First-principles data

[r²SCAN on HSE06 geometries] w-AlN, Ca_Al-O_N complex, charge +1, spin 1/2, about C1 symmetry, nucleus: N with 4 Al at 1.85 to 1.91 Å, 2.81 Å from the atom with the most spin (remark: in a test radical the isotropic part was over 25% off the all-electron value): isotropic hyperfine parameter A_iso of ¹⁴N = 4.33 MHz, axial part b of the ¹⁴N hyperfine interaction (A∥ = a_iso + 2b) = 3.50 MHz